Crystal; Symmetry; Case; lab value; Theory; Remark; Result
tetragonal S2Si; -; neutral Si vacancy (VSi), 30-atom simulation cell; -; HSE06@PBE; -; "calculated largest gap near EF 3.358 eV; calculated electronic gap between occupied and empty levels 3.358 eV"
PbSeSnTe; R3m, rhombohedral; -; -; DFT (PBEsol); -; E_form -0.41 eV/atom
GaGeSbTe4; R3m, rhombohedral; free-standing 2D crystal, 2L; -; rev-vdW-DF2; doubtful; vacuum work function 5.18 eV
VSnO4 (vanadium tin oxide); Cmmm, orthorhombic; -; -; DFT (PBEsol); -; "near-Fermi-level density of states (DOS, window half-width ≈ 0.4 eV) 0.346 states/eV per atom; spin polarisation near the Fermi level 97.79 %; largest single-site spin moment (m_max) 1.000 μ_B"
VW2N3 (vanadium tungsten nitride); Amm2, orthorhombic; (010) face, slab thickness = 4.3 Å; -; r2SCAN+SOC; doubtful: it includes the strain energy of another functional's geometry; specific surface energy 2.57 J m-2
Mn-Pd-Li compound MnPd2Li; Fm-3m, cubic; -; -; PW91; -; "near-Fermi-level density of states (DOS, window half-width ≈ 0.2 eV) 0.299 states/eV per atom; average vF 6.164 10⁵ m/s; spin polarisation near the Fermi level -9.42 %; largest single-site spin moment (m_max) 3.752 μ_B"
KSnAs; P63mc; (10-10) surface, 14.2 Å film; -; r2SCAN meta-GGA; -; "average nearest-neighbor distance ⟨dNN⟩ 2.892 Å; slab thickness between the outermost nuclei 14.38 Å; minimum atomic pair distance r_min 2.635 Å"
Sn2SiHfO8; Pmmm; -; -; PBE0@PBE; -; calculated bandgap energy 4.24 eV
In6Al; C2/m; (100) surface, 17.5 Å film; -; r2SCAN meta-GGA; -; specific surface energy 0.37 J m-2
AuCuSn2; Imm2; (010) surface, 5.2 Å film; -; DFT (PBEsol); -; vacuum work function 4.43 eV
GaP (gallium phosphide); R-3m, rhombohedral; neutral Ga-on-P antisite (GaP), 28-atom simulation cell; GaP (F-43m): band gap 2.25 eV (p-type); DFT (PBEsol); -; "calculated largest gap near EF 0.363 eV; calculated electronic gap between occupied and empty levels 0.000 eV"
(110)-oriented B2 AlCo surface; Pm-3m, cubic; slab thickness = 6.0 Å; -; DFT (PBEsol); -; near-Fermi-level density of states (DOS, window half-width ≈ 0.2 eV) 0.892 states/eV per atom
C3N3Nb3Ta2W; P31m, trigonal; neutral N self-interstitial (N_i), 36-atom simulation cell; -; DFT (PBEsol); -; largest atomic shift in the host crystal 0.646 Å
(10-10)-oriented CNb2O surface; R-3m, rhombohedral; slab thickness = 4.6 Å; -; DFT (PBE); -; calculated bandgap energy 0.00 eV
GeSiW; Amm2, orthorhombic; Mn on the W site (MnW) (site 2 of 3), with 25% manganese; -; r2SCAN meta-GGA; -; "near-Fermi-level density of states (DOS, window half-width ≈ 0.4 eV) 0.242 states/eV per atom; spin polarisation near the Fermi level 30.40 %; net spin magnetisation per cell 1.108 μ_B; largest single-site spin moment (m_max) 1.628 μ_B"
(100)-oriented t-O2Zr surface; -; slab thickness = 5.4 Å; O2Zr (tetragonal, P42/nmc): smallest direct gap 5.87 eV (film, nanostructure, 5 nm layers in Al2O3 nanolaminate, Al2O3 absorption subtracted, optical transmission and reflection); DFT (PBE); -; calculated smallest valence-to-conduction band gap at the same k-point 2.576 eV
Na2CoSnO4 (sodium cobalt tin oxide); C2/m, monoclinic; -; -; CHGNet 0.3.0 (machine-learned potential); -; bulk elastic modulus 74 GPa
Li2CuW2O8 (lithium copper tungsten oxide); P-1, triclinic; -; -; DFT (PBE); -; E_form -1.95 eV/atom
Pd4Se7S; R3; -; -; r2SCAN meta-GGA; doubtful: it includes the strain energy of another functional's geometry; E_form -0.28 eV/atom
ScNbO4 (scandium niobium oxide); I41/a, tetragonal; (001) face, slab thickness = 10.6 Å; -; DFT (PBE); -; specific surface energy 0.55 J m-2
MgZnSn2O6 (magnesium zinc tin oxide); R3, rhombohedral; neutral Zn vacancy (VZn), relative to the pure elements, supercell of 40 atoms; -; DFT (PBEsol); -; ΔEf 6.40 eV
BiSbTe3; R3m; sheet, 2 layers; -; PBE+D3(BJ); -; CBM effective mass 0.09 m0
ScB2 (scandium boride); Cmmm, orthorhombic; -; ScB2 (hexagonal, P6/mmm): density 3.67 g/cm³; DFT (PBEsol); -; "density ρ 3.756 g/cc; average nearest-neighbor distance ⟨dNN⟩ 2.038 Å; average distance from Sc to its 12 nearest neighbors 2.507 Å"
WRe3B8 (tungsten rhenium boride); Cm, monoclinic; neutral Re vacancy (VRe) (site 2 of 2), 24-atom simulation cell; -; SCAN; -; near-Fermi-level density of states (DOS, window half-width ≈ 0.4 eV) 0.260 states/eV per atom
2H-SiC; P63mc; (10-10) surface, 10.7 Å film, hydrogen-capped; -; PBE+D3; -; IP 4.94 eV
PbSe (lead selenide); Cmcm, orthorhombic; free-standing 2D crystal, 2L; -; DFT (PBE); -; IP 4.41 eV
GeO8SiSnZr; P-1, triclinic; -; -; DFT (PBEsol); -; "hole effective mass mh* harmonically averaged over directions 1.661 m0; GH 114.1 GPa; Young's modulus (Voigt–Reuss–Hill average) 291.5 GPa; maximum phonon frequency at Γ (simulation cell) 793.6 cm^-1"
MoSSe3W; P3m1, trigonal; neutral Se vacancy (VSe) (site 3 of 3), relative to the pure elements, supercell of 24 atoms; -; PBE+D3(BJ); -; ΔEf 3.12 eV
CdCl2 (cadmium chloride); R-3m, rhombohedral; -; formation enthalpy -391.5 kJ/mol (298 K); PBEsol+D3; -; E_form -1.25 eV/atom
CdMgZn2O4; Amm2; -; -; DFT (PBE); doubtful: it includes the strain energy of another functional's geometry; E_form -1.56 eV/atom
TaNbP2 (tantalum niobium phosphide); Pc, monoclinic; neutral P vacancy (VP) (site 1 of 2), relative to the pure elements, supercell of 32 atoms; -; PET-OMAD-S+D3(BJ) (machine-learned potential); -; ΔEf 4.71 eV
Mn2FeGe (manganese iron germanide); Ama2, orthorhombic; (100) face, slab thickness = 6.2 Å; -; PET-OMat-S (machine-learned potential); -; specific surface energy 1.64 J m-2